Relaxed structures from a DFT study of these cases:
- C on O's site with added H near the interface of amorphous HfO2 on amorphous In3GaZn2O8
- C on O's site near the interface of amorphous HfO2 on amorphous In3GaZn2O8

They can include metastable forms and reference structures, such as a clean host or a free molecule. Learned potentials proposed many of the starting structures, and made any amorphous part.

A periodic cell (CGa10HHf40In30O159Zn20, charge +3), relaxed in r2SCAN:
261
Lattice="11 0 0 0 11 0 0 0 26.6804" pbc="T T T"
O 7.921 1.024 0.035
In 1.749 9.307 0.232
O 4.388 5.801 0.337
O 5.095 0.077 0.542
Ga 0.869 4.174 0.663
O 3.491 8.331 0.755
In 9.685 1.889 0.911
O 10.536 5.464 0.912
Zn 5.086 1.957 0.952
O 0.402 7.873 1.142
O 6.999 5.361 1.429
Zn 6.955 7.481 1.434
O 7.512 9.658 1.447
O 8.895 7.385 1.682
In 9.684 9.438 1.802
O 0.607 2.756 1.886
O 1.974 5.164 1.915
O 0.779 10.264 1.927
In 1.908 1.032 1.951
In 4.894 9.559 1.952
Zn 7.295 0.485 2.062
In 3.707 6.611 2.096
O 3.57 2.287 2.295
In 8.88 5.315 2.292
Zn 5.945 4.149 2.423
Ga 0.758 6.535 2.38
O 9.3 0.478 2.481
O 6.305 2.261 2.611
O 9.085 3.238 2.717
O 5.435 7.683 2.804
O 3.244 10.56 2.975
Zn 3.048 3.956 3.074
O 2.139 7.387 3.324
Zn 4.618 1.086 3.51
O 4.628 5.083 3.452
O 5.984 10.702 3.495
O 10.589 5.872 3.667
In 1.664 9.34 3.689
Zn 7.787 2.359 3.94
In 10.925 3.549 3.852
O 10.332 9.165 3.944
O 0.81 1.374 4.038
O 7.954 5.626 4.238
In 10.143 0.236 4.477
In 5.817 6.583 4.641
O 1.936 3.97 4.721
In 9.339 7.386 4.658
O 8.214 0.697 5.028
O 7.372 8.029 4.984
In 6.861 9.932 5.203
O 4.036 1.514 5.288
In 2.094 2.059 5.557
O 9.846 3.6 5.634
O 7.062 3.063 5.653
O 3.872 6.93 5.704
Ga 8.087 4.636 5.819
O 1.87 9.346 5.77
In 2.623 5.362 6.223
O 6.283 5.465 6.34
O 4.764 9.675 6.281
Ga 3.34 8.48 6.514
Ga 4.628 0.414 6.591
O 9.94 7.99 6.575
O 10.92 0.357 6.684
Zn 5.478 3.611 6.799
In 7.616 1.471 6.975
Zn 0.426 9.126 7.037
C 1.09 1.041 7.123
O 7.348 10.404 7.194
O 3.714 4.071 7.394
O 8.811 5.33 7.393
O 5.533 1.614 7.526
O 1.006 5.394 7.478
H 1.768 0.286 7.564
In 10.477 3.946 7.699
Ga 9.11 7.077 7.914
O 9.043 2.304 8.146
O 0.739 1.956 8.156
Zn 6.353 6.029 8.164
O 2.678 8.106 8.199
In 10.065 0.445 8.746
O 7.487 7.546 8.707
O 6.287 4.045 8.766
O 0.43 9.746 8.893
Zn 1.398 6.626 9
In 6.894 9.644 9.068
O 10.365 6.962 9.276
Zn 5.311 1.233 9.515
In 4.253 4.401 9.48
O 4.773 10.32 9.525
O 7.211 1.107 9.71
Zn 1.945 1.997 9.652
In 2.534 9.58 9.725
In 7.931 3.322 9.811
O 10.005 4.166 9.814
O 5.214 6.369 9.802
O 8.943 9.931 9.759
O 3.868 2.402 9.907
O 2.593 5.553 10.214
Ga 10.438 8.721 10.293
O 10.298 1.144 10.649
O 2.226 0.364 10.712
O 1.29 7.95 10.696
Ga 9.751 5.843 10.78
In 6.965 7.026 11.004
O 6.528 9.053 11.094
O 7.952 5.21 11.15
In 3.747 7.043 11.198
In 8.376 0.523 11.346
O 1.54 2.874 11.328
O 9.114 7.605 11.336
O 3.494 9.037 11.635
Ga 5.067 10.058 11.625
In 10.474 2.983 11.742
O 8.355 2.656 11.812
Zn 0.712 0.345 11.941
In 3.563 1.908 12.022
O 3.994 4.038 12.118
In 1.962 4.737 12.139
O 10.783 9.617 12.076
O 5.396 0.841 12.17
O 10.806 5.181 12.185
O 5.4 6.702 12.555
In 1.323 8.284 12.814
Zn 7.983 4.225 12.945
O 2.589 6.541 13.133
In 9.117 8.73 13.141
O 7.974 10.573 13.081
O 10.732 1.451 13.233
Ga 4.928 5.059 13.306
O 2.53 0.914 13.541
O 5.16 9.817 13.656
O 6.338 4.046 13.817
O 10.689 7.448 13.873
O 1.169 3.878 13.98
O 7.694 7.602 14.044
Zn 5.854 8.011 14.014
Hf 6.325 0.382 14.28
O 9.178 4.512 14.426
Hf 10.934 5.541 14.421
Zn 3.342 10.322 14.373
Hf 1.145 1.982 14.746
O 2.226 8.712 14.677
Zn 9.761 0.664 14.802
O 4.28 5.28 15.033
O 5.157 1.901 15.096
O 8.036 0.411 15.432
Hf 3.126 6.981 15.412
O 0.474 10.899 15.4
Zn 8.251 6.693 15.599
O 10.424 2.384 15.735
O 4.892 7.96 15.69
Hf 5.792 3.879 15.806
O 1.46 5.896 15.836
O 2.449 2.356 16.238
O 5.796 10.722 16.166
O 9.963 5.924 16.264
O 3.079 10.695 16.298
O 7.452 2.784 16.4
O 6.92 5.433 16.406
Hf 9.226 3.834 16.474
Hf 1.338 9.708 16.723
Hf 4.306 1.175 16.868
O 7.642 7.944 17.051
Hf 5.811 8.921 17.226
O 2.499 7.816 17.297
Hf 7.784 0.923 17.367
O 4.621 3.403 17.364
O 10.788 8.27 17.388
O 0.132 4.118 17.61
Hf 0.625 6.392 17.674
O 9.487 10.69 17.675
Hf 2.021 3.318 17.925
O 8.615 4.649 18.244
O 5.929 1.266 18.314
O 9.227 2.092 18.266
Hf 7.062 6.019 18.374
O 5.3 7.383 18.443
Hf 9.037 8.811 18.352
O 4.485 9.911 18.527
O 7.222 10.033 18.523
O 1.282 10.661 18.498
O 3.35 1.867 18.682
O 2.179 5.189 18.722
O 0.889 2.139 19.135
Hf 10.479 0.572 19.253
Hf 5.227 2.992 19.446
O 5.975 4.81 19.373
Hf 3.599 8.16 19.383
Hf 10.053 3.692 19.458
O 10.677 5.887 19.521
O 8.333 7.197 19.502
O 1.493 7.733 19.753
O 10.008 9.488 20.016
Hf 5.904 10.712 20.047
Hf 2.502 0.673 20.105
O 6.831 2.427 20.492
O 4.523 1.053 20.733
O 9.822 1.957 20.722
Hf 1.536 5.793 20.652
O 3.629 6.585 20.655
O 2.727 9.715 20.749
O 8.738 4.525 20.772
O 5.094 9.05 20.915
O 0.637 0.194 21.021
O 0.506 4.002 21.041
O 4.293 3.699 21.144
Hf 9.3 6.383 21.153
Hf 0.708 9.084 21.202
O 7.347 10.694 21.386
O 2.312 1.931 21.723
O 0.113 7.003 21.897
Hf 7.481 3.483 21.971
Hf 0.332 2.157 22.075
O 8.034 7.665 22.095
Hf 4.421 5.51 22.201
O 6.435 5.227 22.379
O 2.279 5.656 22.547
Hf 4.162 2.167 22.646
Hf 3.916 9.154 22.589
Hf 8.216 9.574 22.673
O 1.971 8.587 22.836
O 10.228 9.436 22.817
O 4.234 0.046 23.122
O 8.885 5.444 23.117
O 6.203 2.383 23.268
O 8.895 2.649 23.279
O 4.812 7.397 23.281
O 4.056 4.081 23.62
O 0.629 0.699 23.732
O 0.467 3.275 23.797
Hf 7.274 6.628 23.787
Hf 1.375 6.889 23.823
O 7.271 8.69 24.272
O 8.623 10.964 24.297
Hf 9.763 4.222 24.505
O 3.242 1.853 24.553
Hf 7.526 1.768 24.697
Hf 10.53 10.284 24.689
O 10.947 5.94 24.916
O 3.734 9.228 24.877
O 6.157 0.233 24.956
O 5.772 5.834 24.989
O 2.829 6.337 25.071
Hf 4.153 0.143 25.25
O 0.605 8.531 25.246
Hf 1.219 1.931 25.251
O 8.114 3.549 25.526
O 8.388 6.36 25.538
Hf 3.911 4.384 25.577
Hf 4.513 7.424 25.578
Hf 7.325 9.903 26.05
O 10.88 0.611 26.216
O 10.654 3.179 26.172
O 9.329 9.184 26.22
O 5.388 3.222 26.291
O 2.228 3.553 26.266
Zn 6.843 4.788 26.277
Hf 10.055 7.157 26.334
O 2.418 0.358 26.512
O 6.039 8.357 26.586

A periodic cell (CGa10HHf40In30O159Zn20, charge +4, net moment 1 μB), relaxed in r2SCAN:
261
Lattice="11 0 0 0 11 0 0 0 26.6804" pbc="T T T"
O 5.173 3.311 0.024
In 1.693 9.285 0.209
O 4.307 5.825 0.342
O 5.028 0.007 0.496
Ga 0.791 4.109 0.695
O 3.414 8.295 0.73
In 9.587 1.86 0.891
O 10.448 5.451 0.872
O 0.313 7.809 1.146
Zn 4.885 1.788 1.191
O 6.992 5.447 1.363
Zn 6.881 7.499 1.545
O 7.36 9.667 1.474
In 9.551 9.405 1.767
O 0.607 10.253 1.798
O 0.514 2.652 1.852
Zn 5.687 4.138 1.923
In 4.792 9.529 1.947
In 1.798 0.988 1.962
O 1.889 5.003 2.008
Zn 7.144 0.5 2.125
In 3.598 6.542 2.12
O 8.77 7.428 2.195
In 8.8 5.211 2.304
O 9.174 0.421 2.379
O 6.391 2.327 2.38
Ga 0.659 6.413 2.366
O 3.483 2.081 2.613
O 9.074 3.175 2.742
O 5.294 7.652 2.817
O 3.038 10.404 2.896
Zn 3.006 3.816 3.295
O 4.593 4.977 3.334
O 2.023 7.297 3.29
In 1.413 9.23 3.489
O 5.68 10.779 3.496
O 10.523 5.721 3.645
Zn 7.536 2.509 3.886
In 10.92 3.513 3.879
Zn 4.047 0.717 4.016
O 10.238 9.203 3.997
O 0.651 1.337 4.082
O 7.877 5.521 4.262
In 9.876 0.297 4.363
In 9.104 7.364 4.418
In 5.776 6.422 4.591
O 7.925 0.706 4.834
O 1.872 3.656 4.935
O 7.184 7.994 4.914
In 6.628 9.892 5.123
O 1.747 9.234 5.514
O 3.792 6.728 5.607
O 7.075 3.099 5.682
O 9.85 3.562 5.683
O 3.37 0.953 5.836
Ga 8.119 4.621 5.881
In 1.454 1.62 5.966
Ga 3.267 8.387 6.06
O 4.71 9.529 6.146
In 2.603 5.139 6.248
Zn 10.944 9.225 6.287
O 10.643 0.192 6.414
O 6.293 5.464 6.395
O 9.826 7.718 6.385
In 7.677 1.405 6.838
Zn 5.517 3.581 6.908
O 7.409 10.324 7.044
Ga 4.496 0.138 7.064
O 5.623 1.579 7.337
O 8.796 5.202 7.548
O 0.998 5.409 7.48
H 2.234 10.201 7.474
O 3.809 4.174 7.579
In 10.562 3.9 7.68
Ga 9.215 6.968 7.898
O 2.394 8.175 7.865
O 0.962 2.134 7.953
Zn 6.346 6.111 8.147
C 1.845 9.395 8.111
O 9.04 2.261 8.15
O 0.553 9.488 8.362
In 10.379 0.573 8.491
O 7.632 7.521 8.74
O 4.562 10.588 8.843
O 6.311 4.032 8.857
Zn 1.404 6.593 8.953
In 7.232 9.679 8.951
O 10.467 7.008 9.325
Zn 5.488 1.391 9.364
Zn 2.083 2.171 9.502
In 4.323 4.489 9.615
O 9.312 9.963 9.594
O 7.219 0.741 9.687
In 8.078 3.499 9.704
O 10.126 4.232 9.813
O 5.276 6.46 9.811
O 4.013 2.433 9.914
In 2.942 9.884 9.986
O 2.643 5.788 10.239
Ga 10.506 8.729 10.358
O 10.5 1.175 10.481
O 1.403 8.333 10.726
O 2.255 0.595 10.769
Ga 9.822 5.899 10.812
O 6.505 9.086 10.829
In 7.052 7.076 10.95
In 8.604 0.555 11.228
O 1.67 3.058 11.21
O 8.044 5.264 11.161
In 3.864 7.184 11.263
O 9.174 7.684 11.368
O 8.471 2.669 11.645
In 10.614 3.03 11.619
O 3.863 9.214 11.692
Ga 5.52 10.116 11.948
Zn 0.762 0.4 11.951
In 3.637 1.972 11.981
O 4.095 4.169 12.02
In 2.044 4.861 12.138
O 10.889 5.261 12.192
O 10.755 9.73 12.164
O 5.482 0.935 12.271
O 5.529 6.781 12.566
Zn 8.071 4.155 12.904
In 1.304 8.377 12.883
O 7.862 10.572 12.874
O 2.663 6.684 13.1
O 10.795 1.554 13.177
In 9.124 8.814 13.197
Ga 5.064 5.105 13.259
O 2.624 0.991 13.532
O 6.409 4.011 13.768
O 5.336 9.866 13.822
O 10.711 7.489 13.897
O 1.278 3.954 13.951
O 7.766 7.624 14.077
Zn 5.934 7.98 14.133
Hf 6.429 0.527 14.337
O 9.231 4.503 14.398
Hf 10.964 5.563 14.414
Zn 3.421 10.409 14.385
Hf 1.253 2.065 14.716
O 2.309 8.781 14.671
Zn 9.907 0.729 14.828
O 4.352 5.33 14.962
O 5.147 1.943 15.104
O 8.174 0.388 15.346
Hf 3.166 7.021 15.399
O 0.599 10.948 15.357
Zn 8.309 6.713 15.633
O 10.528 2.435 15.709
O 4.916 8.002 15.734
Hf 5.824 3.905 15.783
O 1.499 5.94 15.812
O 2.506 2.406 16.241
O 5.956 10.844 16.242
O 7.49 2.749 16.295
O 9.998 5.924 16.255
O 3.179 10.72 16.31
O 6.949 5.45 16.387
Hf 9.257 3.829 16.459
Hf 1.412 9.738 16.721
Hf 4.366 1.226 16.912
O 7.658 7.972 17.045
Hf 7.81 0.898 17.33
O 2.533 7.854 17.273
Hf 5.841 8.976 17.265
O 4.712 3.426 17.364
O 10.83 8.295 17.358
O 0.151 4.135 17.603
O 9.517 10.696 17.634
Hf 0.663 6.422 17.672
Hf 2.022 3.334 17.933
O 9.247 2.104 18.209
O 8.615 4.645 18.211
Hf 9.075 8.817 18.334
O 5.987 1.308 18.352
Hf 7.079 6.038 18.371
O 5.339 7.427 18.459
O 4.52 9.957 18.543
O 7.267 10.053 18.544
O 1.325 10.682 18.48
O 3.383 1.912 18.695
O 2.211 5.207 18.704
O 0.907 2.141 19.119
Hf 10.504 0.579 19.229
Hf 10.053 3.696 19.441
O 5.99 4.855 19.392
Hf 3.634 8.184 19.415
Hf 5.258 3.032 19.472
O 10.691 5.895 19.494
O 8.367 7.203 19.481
O 1.512 7.738 19.723
O 10.034 9.506 19.985
Hf 2.529 0.693 20.111
Hf 5.935 10.757 20.069
O 6.845 2.461 20.519
Hf 1.544 5.792 20.632
O 4.537 1.073 20.748
O 9.833 1.952 20.678
O 8.732 4.525 20.743
O 3.637 6.61 20.674
O 2.74 9.725 20.744
O 5.113 9.079 20.925
O 0.653 0.199 20.999
O 0.501 4.003 21.016
Hf 9.307 6.372 21.144
O 4.289 3.714 21.156
Hf 0.721 9.088 21.185
O 7.374 10.72 21.399
O 2.311 1.946 21.722
O 0.125 6.99 21.869
Hf 7.491 3.512 22.001
Hf 0.325 2.15 22.062
O 8.022 7.631 22.073
Hf 4.409 5.506 22.228
O 6.416 5.23 22.382
O 2.272 5.613 22.525
Hf 3.923 9.157 22.599
Hf 8.22 9.539 22.646
Hf 4.157 2.18 22.669
O 1.98 8.57 22.814
O 10.235 9.408 22.779
O 4.184 0.056 23.12
O 8.845 5.402 23.098
O 8.926 2.613 23.245
O 6.201 2.375 23.263
O 4.825 7.392 23.286
O 0.629 0.675 23.709
O 4.074 4.072 23.655
O 0.455 3.258 23.787
Hf 7.234 6.627 23.778
Hf 1.388 6.867 23.78
O 7.263 8.673 24.249
O 8.629 10.913 24.243
Hf 9.736 4.179 24.483
Hf 7.544 1.685 24.646
O 3.24 1.875 24.588
Hf 10.516 10.275 24.661
O 10.942 5.914 24.839
O 6.126 0.197 24.911
O 3.709 9.214 24.866
O 5.749 5.814 25.002
O 2.81 6.303 25.044
O 0.57 8.496 25.22
Hf 4.116 0.133 25.252
Hf 1.184 1.916 25.252
O 8.027 3.51 25.451
O 8.401 6.337 25.522
Hf 3.85 4.37 25.622
Hf 4.481 7.414 25.603
Hf 7.263 9.879 26.054
O 10.821 0.603 26.16
O 10.576 3.162 26.158
Zn 6.923 4.858 26.225
Hf 10.108 7.115 26.236
O 9.267 9.107 26.243
O 2.139 3.56 26.254
O 2.362 0.351 26.505
O 7.906 0.953 26.611
O 6.034 8.292 26.575

A periodic cell (CGa10HHf40In30O159Zn20, charge +4, net moment 1 μB), relaxed in r2SCAN:
261
Lattice="11 0 0 0 11 0 0 0 26.6804" pbc="T T T"
O 7.919 1.015 0.023
In 1.749 9.3 0.242
O 4.387 5.793 0.328
O 5.1 0.062 0.533
Ga 0.863 4.168 0.665
O 3.498 8.326 0.746
Zn 5.093 1.945 0.944
In 9.678 1.883 0.912
O 10.53 5.455 0.905
O 0.399 7.865 1.136
O 6.997 5.349 1.42
Zn 6.947 7.471 1.433
O 7.508 9.652 1.446
O 8.89 7.375 1.646
In 9.682 9.427 1.803
O 0.602 2.748 1.884
O 1.972 5.16 1.912
O 0.779 10.256 1.932
In 1.905 1.028 1.958
In 4.894 9.556 1.961
Zn 7.296 0.472 2.076
In 3.708 6.603 2.092
O 3.57 2.285 2.28
In 8.877 5.312 2.29
Zn 5.945 4.142 2.425
Ga 0.76 6.532 2.381
O 9.298 0.467 2.477
O 6.305 2.251 2.605
O 9.082 3.234 2.715
O 5.435 7.676 2.8
O 3.244 10.558 2.976
Zn 3.047 3.949 3.072
O 2.143 7.387 3.318
O 4.628 5.079 3.45
Zn 4.623 1.091 3.497
O 5.982 10.697 3.509
O 10.584 5.873 3.661
In 1.666 9.335 3.697
Zn 7.785 2.358 3.938
In 10.92 3.547 3.851
O 10.33 9.154 3.944
O 0.805 1.372 4.04
O 7.953 5.623 4.237
In 10.142 0.228 4.474
In 5.817 6.579 4.641
O 1.931 3.972 4.718
In 9.341 7.379 4.671
O 8.214 0.694 5.024
O 7.373 8.024 4.986
In 6.867 9.926 5.218
O 4.028 1.539 5.267
In 2.082 2.064 5.56
O 9.845 3.599 5.636
O 7.062 3.061 5.65
O 3.874 6.929 5.708
Ga 8.088 4.633 5.819
O 1.877 9.344 5.777
In 2.622 5.36 6.222
O 6.286 5.462 6.342
O 4.77 9.681 6.297
Ga 3.347 8.478 6.522
Ga 4.617 0.426 6.55
O 9.947 7.984 6.585
O 10.921 0.352 6.688
Zn 5.479 3.609 6.792
In 7.622 1.469 6.967
Zn 0.431 9.124 7.042
C 1.09 1.038 7.128
O 7.383 10.398 7.207
O 3.716 4.068 7.393
O 8.812 5.326 7.398
O 5.534 1.599 7.511
O 1.011 5.384 7.489
H 1.769 0.285 7.569
In 10.475 3.94 7.702
Ga 9.116 7.069 7.922
O 0.737 1.952 8.162
O 9.04 2.3 8.152
Zn 6.361 6.024 8.165
O 2.689 8.103 8.21
In 10.057 0.434 8.74
O 7.493 7.538 8.719
O 6.288 4.04 8.769
O 0.433 9.74 8.902
Zn 1.405 6.617 9.006
In 6.903 9.637 9.075
O 10.371 6.953 9.286
Zn 5.312 1.227 9.489
In 4.256 4.402 9.471
Zn 1.949 2 9.649
O 4.793 10.313 9.57
O 7.208 1.105 9.725
In 2.539 9.572 9.735
In 7.925 3.308 9.819
O 10.002 4.159 9.825
O 5.217 6.371 9.809
O 8.947 9.925 9.772
O 3.875 2.4 9.905
O 2.6 5.544 10.229
Ga 10.44 8.711 10.293
O 10.291 1.139 10.643
O 2.234 0.364 10.714
O 1.301 7.943 10.704
Ga 9.751 5.834 10.789
In 6.964 7.018 11.006
O 6.565 9.057 11.124
O 7.951 5.198 11.17
In 3.746 7.043 11.204
O 1.547 2.868 11.335
O 9.116 7.591 11.342
In 8.375 0.504 11.353
Ga 5.084 10.053 11.624
In 10.474 2.978 11.727
O 3.502 9.037 11.654
O 8.355 2.641 11.828
Zn 0.698 0.331 11.907
In 3.573 1.898 12.007
O 4.008 4.023 12.143
O 10.777 9.605 12.078
O 5.418 0.845 12.201
In 1.974 4.725 12.151
O 10.813 5.176 12.199
O 5.394 6.701 12.566
In 1.313 8.279 12.816
Zn 7.981 4.207 12.954
In 9.107 8.709 13.141
O 8.027 10.59 13.134
O 10.752 1.446 13.219
O 2.574 6.536 13.154
Ga 4.939 5.055 13.318
O 2.573 0.908 13.55
O 5.188 9.816 13.659
O 6.366 4.1 13.89
O 10.68 7.441 13.89
O 1.175 3.873 14.001
Zn 5.859 8.007 14.027
O 7.696 7.581 14.066
Hf 6.32 0.423 14.258
O 9.213 4.45 14.434
Hf 10.934 5.536 14.415
Zn 3.365 10.293 14.351
Hf 1.169 1.955 14.712
O 2.219 8.712 14.676
Zn 9.752 0.62 14.75
O 4.256 5.282 15.037
O 5.185 1.947 15.137
O 8.012 0.583 15.426
Hf 3.114 6.98 15.399
O 0.459 10.863 15.365
Zn 8.227 6.697 15.642
O 10.456 2.317 15.74
O 4.869 7.976 15.699
O 1.433 5.915 15.84
Hf 5.765 3.934 15.862
O 5.799 10.74 16.143
O 2.452 2.332 16.227
O 9.922 5.893 16.305
O 3.087 10.681 16.278
Hf 9.31 3.763 16.43
O 7.453 2.904 16.506
O 6.819 5.538 16.462
Hf 1.337 9.708 16.701
Hf 4.279 1.182 16.853
O 7.606 8.017 17.043
Hf 5.77 8.992 17.207
O 2.482 7.82 17.301
Hf 7.768 0.975 17.377
O 4.529 3.469 17.394
O 10.77 8.286 17.379
O 0.157 4.117 17.597
Hf 0.642 6.42 17.686
O 9.463 10.742 17.673
Hf 2.076 3.335 17.903
O 8.661 4.733 18.219
O 5.903 1.294 18.285
O 9.227 2.165 18.265
Hf 9.026 8.849 18.339
Hf 6.931 6.172 18.382
O 5.28 7.42 18.462
O 4.46 9.938 18.526
O 7.203 10.076 18.527
O 1.277 10.677 18.478
O 3.348 1.856 18.675
O 2.176 5.209 18.725
O 0.907 2.165 19.126
Hf 10.495 0.583 19.245
O 6.09 4.753 19.327
Hf 3.557 8.192 19.398
Hf 5.216 2.975 19.452
Hf 10.163 3.682 19.486
O 10.665 5.866 19.504
O 8.339 7.207 19.471
O 1.466 7.734 19.74
O 10 9.517 19.999
Hf 2.502 0.677 20.106
Hf 5.907 10.727 20.065
O 6.824 2.388 20.487
O 4.516 1.069 20.727
O 9.851 1.958 20.718
O 8.742 4.487 20.713
Hf 1.543 5.804 20.662
O 3.626 6.602 20.651
O 2.711 9.713 20.741
O 5.082 9.067 20.91
O 0.64 0.192 21.015
O 4.296 3.722 21.125
O 0.53 4.003 21.058
Hf 9.287 6.356 21.141
Hf 0.687 9.087 21.209
O 7.34 10.69 21.403
O 2.312 1.934 21.723
O 0.097 6.992 21.875
Hf 7.493 3.47 21.954
Hf 0.337 2.134 22.107
O 8.037 7.651 22.077
Hf 4.418 5.522 22.217
O 6.436 5.219 22.349
O 2.279 5.665 22.546
Hf 3.91 9.155 22.597
Hf 4.162 2.174 22.651
Hf 8.217 9.559 22.676
O 1.964 8.581 22.824
O 10.231 9.429 22.811
O 4.22 0.051 23.113
O 8.88 5.408 23.072
O 6.205 2.383 23.252
O 8.902 2.635 23.265
O 4.819 7.397 23.268
O 4.053 4.082 23.613
O 0.63 0.693 23.734
O 0.47 3.271 23.805
Hf 7.274 6.613 23.776
Hf 1.373 6.89 23.836
O 7.277 8.67 24.265
O 8.624 10.952 24.291
Hf 9.756 4.219 24.506
O 3.245 1.857 24.554
Hf 7.526 1.755 24.686
Hf 10.527 10.274 24.699
O 6.154 0.223 24.941
O 10.944 5.932 24.906
O 3.743 9.222 24.861
O 5.77 5.825 24.973
O 2.829 6.336 25.065
Hf 4.151 0.139 25.248
O 0.608 8.524 25.244
Hf 1.219 1.925 25.264
O 8.104 3.538 25.508
O 8.402 6.321 25.502
Hf 3.906 4.373 25.578
Hf 4.518 7.419 25.58
Hf 7.321 9.899 26.051
O 10.878 0.599 26.217
O 10.645 3.168 26.17
O 9.324 9.173 26.212
O 5.384 3.212 26.281
O 2.221 3.55 26.265
Zn 6.835 4.773 26.271
Hf 10.047 7.148 26.334
O 2.417 0.351 26.507
O 6.049 8.341 26.574
